DFT results

compound  space group  system  functional  remark  thermopower S with 1e+18 carriers/cm³ at 300 K [uV/K]  thermopower S with 1e+19 carriers/cm³ at 300 K [uV/K]  thermopower S with 1e+20 carriers/cm³ at 300 K [uV/K]  thermopower S with 1e+21 carriers/cm³ at 300 K [uV/K]
Cd₄Te₃Se  R3m  holes  r2SCAN + spin-orbit coupling  The undoped crystal's own electrons and holes change the coefficient by 10 μV/K or more up to 10¹⁹ per cm³ at 900 K, and the second set's often at heavier doping and lower temperature too. Those values hang on the gap, and on giving electrons and holes the same relaxation time. r2SCAN usually makes a gap too narrow. HSE06 gives these bands a gap of 0.91 eV  385  198  66  33